Rb₄Np₃O₁₀ [I4/mmm, no. 139], 237Np Mössbauer effect
functional: r²SCAN
⟨δ⟩ relative to NpAl₂: -42 mm/s